Computed values

DFT-r2SCAN predicts that Ca2NpN3 (C2/m) has a states at the Fermi level per eV per atom of its element (Ca 3d) of 0.023, a states at the Fermi level per eV per atom of its element (Np 6d) of 0.021, a states at the Fermi level per eV per atom of its element (Np 5f) of 0.53 and a states at the Fermi level per eV per atom of its element (N 2p) of 0.023.
DFT-r2SCAN gives CoNiP (F-43m) a states at the Fermi level per eV per atom of its element (Co 3d) of 0.52, a states at the Fermi level per eV per atom of its element (Ni 3d) of 0.35 and a states at the Fermi level per eV per atom of its element (P 3p) of 0.23.
DFT-r2SCAN predicts that Nb6MoCr (I4/mmm) has a states at the Fermi level per eV per atom of its element (Nb 4d) of 0.82, a states at the Fermi level per eV per atom of its element (Mo 4d) of 0.59 and a states at the Fermi level per eV per atom of its element (Cr 3d) of 1.23.
DFT-r2SCAN gives Sc3Pd2In (P4/mmm) a states at the Fermi level per eV per atom of its element (Sc 3d) of 0.73, a states at the Fermi level per eV per atom of its element (Pd 4d) of 0.19, a states at the Fermi level per eV per atom of its element (In 5s) of 0.030 and a states at the Fermi level per eV per atom of its element (In 5p) of 0.31.
r2SCAN+rVV10 predicts that Sb4Te2Se (R-3m) has a states at the Fermi level per eV per atom of its element (Sb 5s) of 0.006, a states at the Fermi level per eV per atom of its element (Sb 5p) of 0.043, a states at the Fermi level per eV per atom of its element (Te 5s) of 0.006, a states at the Fermi level per eV per atom of its element (Te 5p) of 0.021 and a states at the Fermi level per eV per atom of its element (Se 4p) of 0.004.
DFT-r2SCAN gives Mg8RuAg2 (Immm) a states at the Fermi level per eV per atom of its element (Ru 4d) of 0.88 and a states at the Fermi level per eV per atom of its element (Ag 4d) of 0.022.
DFT-r2SCAN predicts that Nb5GaSn2 (I4/mcm) has a states at the Fermi level per eV per atom of its element (Nb 4d) of 0.75, a states at the Fermi level per eV per atom of its element (Ga 4s) of 0.013, a states at the Fermi level per eV per atom of its element (Ga 4p) of 0.14, a states at the Fermi level per eV per atom of its element (Sn 5s) of 0.016 and a states at the Fermi level per eV per atom of its element (Sn 5p) of 0.12.
DFT-r2SCAN predicts that Ta3Ni20B6 (Fm-3m) has a states at the Fermi level per eV per atom of its element (Ta 5d) of 0.54, a states at the Fermi level per eV per atom of its element (Ni 3d) of 0.66 and a states at the Fermi level per eV per atom of its element (B 2p) of 0.29.
DFT-r2SCAN predicts that In3Ga (Imm2) has a states at the Fermi level per eV per atom of its element (In 5s) of 0.13, a states at the Fermi level per eV per atom of its element (In 5p) of 0.30, a states at the Fermi level per eV per atom of its element (Ga 4s) of 0.10 and a states at the Fermi level per eV per atom of its element (Ga 4p) of 0.33.
DFT-r2SCAN predicts that Zr2Au6In (C2/m) has a states at the Fermi level per eV per atom of its element (Zr 4d) of 0.66, a states at the Fermi level per eV per atom of its element (Au 5d) of 0.056, a states at the Fermi level per eV per atom of its element (In 5s) of 0.052 and a states at the Fermi level per eV per atom of its element (In 5p) of 0.14.
DFT-r2SCAN gives TiPd9Sb2 (P4/mmm) a states at the Fermi level per eV per atom of its element (Ti 3d) of 0.99, a states at the Fermi level per eV per atom of its element (Pd 4d) of 0.40, a states at the Fermi level per eV per atom of its element (Sb 5s) of 0.036 and a states at the Fermi level per eV per atom of its element (Sb 5p) of 0.97.
r2SCAN+U gives Sr3Ti2TaO9 (P-3m1) a states at the Fermi level per eV per atom of its element (Sr 4d) of 0.019, a states at the Fermi level per eV per atom of its element (Ti 3d) of 0.93, a states at the Fermi level per eV per atom of its element (Ta 5d) of 0.31 and a states at the Fermi level per eV per atom of its element (O 2p) of 0.017.
DFT-r2SCAN predicts that CaMg3Pt2 (C2/m) has a states at the Fermi level per eV per atom of its element (Ca 3d) of 0.34 and a states at the Fermi level per eV per atom of its element (Pt 5d) of 0.13.
DFT-r2SCAN gives VRu2Zn (Cmcm) a states at the Fermi level per eV per atom of its element (V 3d) of 0.45, a states at the Fermi level per eV per atom of its element (Ru 4d) of 0.90 and a states at the Fermi level per eV per atom of its element (Zn 3d) of 0.045.
DFT-r2SCAN predicts that LaTiTaGe2 (I-4m2) has a states at the Fermi level per eV per atom of its element (La 5d) of 0.43, a states at the Fermi level per eV per atom of its element (La 4f) of 0.075, a states at the Fermi level per eV per atom of its element (Ti 3d) of 1.17, a states at the Fermi level per eV per atom of its element (Ta 5d) of 1.09, a states at the Fermi level per eV per atom of its element (Ge 4s) of 0.007 and a states at the Fermi level per eV per atom of its element (Ge 4p) of 0.13.
r2SCAN+rVV10 predicts that Hf2NbSe6 (C2/m) has a states at the Fermi level per eV per atom of its element (Hf 5d) of 0.31, a states at the Fermi level per eV per atom of its element (Nb 4d) of 1.56 and a states at the Fermi level per eV per atom of its element (Se 4p) of 0.13.
r2SCAN+rVV10 gives BaLaRh2Sb2 (P-3m1) a states at the Fermi level per eV per atom of its element (Ba 5d) of 0.34, a states at the Fermi level per eV per atom of its element (La 5d) of 0.41, a states at the Fermi level per eV per atom of its element (La 4f) of 0.085, a states at the Fermi level per eV per atom of its element (Rh 4d) of 0.98, a states at the Fermi level per eV per atom of its element (Sb 5s) of 0.025 and a states at the Fermi level per eV per atom of its element (Sb 5p) of 0.72.
DFT-r2SCAN predicts that YZrPt6 (P4/mmm) has a states at the Fermi level per eV per atom of its element (Y 4d) of 0.095, a states at the Fermi level per eV per atom of its element (Zr 4d) of 0.12 and a states at the Fermi level per eV per atom of its element (Pt 5d) of 0.44.
DFT-r2SCAN gives Sr2Au3 (Cmcm) a states at the Fermi level per eV per atom of its element (Sr 4d) of 0.42 and a states at the Fermi level per eV per atom of its element (Au 5d) of 0.043.
DFT-r2SCAN predicts that MgPd7Se2 (I4/mmm) has a states at the Fermi level per eV per atom of its element (Pd 4d) of 0.62 and a states at the Fermi level per eV per atom of its element (Se 4p) of 0.93.
DFT-r2SCAN predicts that LaScAgAl (F-43m) has a states at the Fermi level per eV per atom of its element (La 5d) of 1.12, a states at the Fermi level per eV per atom of its element (La 4f) of 0.081, a states at the Fermi level per eV per atom of its element (Sc 3d) of 1.42, a states at the Fermi level per eV per atom of its element (Ag 4d) of 0.12 and a states at the Fermi level per eV per atom of its element (Al 3p) of 0.26.
DFT-r2SCAN gives NaCaTlPb (F-43m) a states at the Fermi level per eV per atom of its element (Ca 3d) of 0.006, a states at the Fermi level per eV per atom of its element (Tl 6s) of 0.007, a states at the Fermi level per eV per atom of its element (Tl 6p) of 0.009, a states at the Fermi level per eV per atom of its element (Pb 6s) of 0.002 and a states at the Fermi level per eV per atom of its element (Pb 6p) of 0.034.
DFT-r2SCAN predicts that YCoIr2Ga4 (R-3m) has a states at the Fermi level per eV per atom of its element (Y 4d) of 0.63, a states at the Fermi level per eV per atom of its element (Co 3d) of 0.57, a states at the Fermi level per eV per atom of its element (Ir 5d) of 0.44, a states at the Fermi level per eV per atom of its element (Ga 4s) of 0.021 and a states at the Fermi level per eV per atom of its element (Ga 4p) of 0.23.
DFT-r2SCAN gives Y2CBi (P63/mmc) a states at the Fermi level per eV per atom of its element (Y 4d) of 0.36, a states at the Fermi level per eV per atom of its element (C 2p) of 0.014, a states at the Fermi level per eV per atom of its element (Bi 6s) of 0.009 and a states at the Fermi level per eV per atom of its element (Bi 6p) of 0.30.
DFT-r2SCAN gives Pt3AgZn4 (Pmmm) a states at the Fermi level per eV per atom of its element (Pt 5d) of 0.20, a states at the Fermi level per eV per atom of its element (Ag 4d) of 0.030 and a states at the Fermi level per eV per atom of its element (Zn 3d) of 0.008.
DFT-r2SCAN predicts that Pu2Ir3Al (R-3m) has a states at the Fermi level per eV per atom of its element (Pu 6d) of 0.30, a states at the Fermi level per eV per atom of its element (Pu 5f) of 1.68, a states at the Fermi level per eV per atom of its element (Ir 5d) of 0.37 and a states at the Fermi level per eV per atom of its element (Al 3p) of 0.20.
DFT-r2SCAN gives Zr3C2N (C2/c) a states at the Fermi level per eV per atom of its element (Zr 4d) of 0.26, a states at the Fermi level per eV per atom of its element (C 2p) of 0.13 and a states at the Fermi level per eV per atom of its element (N 2p) of 0.10.
DFT-r2SCAN predicts that Pd6Au3Ga (P2_1/m) has a states at the Fermi level per eV per atom of its element (Pd 4d) of 0.55, a states at the Fermi level per eV per atom of its element (Au 5d) of 0.21, a states at the Fermi level per eV per atom of its element (Ga 4s) of 0.13 and a states at the Fermi level per eV per atom of its element (Ga 4p) of 0.22.
r2SCAN+rVV10 gives La2AgSnSe5 (Cmc2_1) a states at the Fermi level per eV per atom of its element (Ag 4d) of 0.13, a states at the Fermi level per eV per atom of its element (La 5d) of 0.14, a states at the Fermi level per eV per atom of its element (La 4f) of 0.069, a states at the Fermi level per eV per atom of its element (Sn 5s) of 0.62, a states at the Fermi level per eV per atom of its element (Sn 5p) of 0.064 and a states at the Fermi level per eV per atom of its element (Se 4p) of 0.33.
DFT-r2SCAN gives α-Na2MgPb a states at the Fermi level per eV per atom of its element (Pb 6s) of 0.00 and a states at the Fermi level per eV per atom of its element (Pb 6p) of 0.060.
DFT-r2SCAN predicts that Ti6FeRu5 (Immm) has a states at the Fermi level per eV per atom of its element (Ti 3d) of 0.23, a states at the Fermi level per eV per atom of its element (Fe 3d) of 0.20 and a states at the Fermi level per eV per atom of its element (Ru 4d) of 0.10.
DFT-r2SCAN predicts that La2PdSi2 (C2/m) has a states at the Fermi level per eV per atom of its element (La 5d) of 0.65, a states at the Fermi level per eV per atom of its element (La 4f) of 0.052, a states at the Fermi level per eV per atom of its element (Pd 4d) of 0.14 and a states at the Fermi level per eV per atom of its element (Si 3p) of 0.19.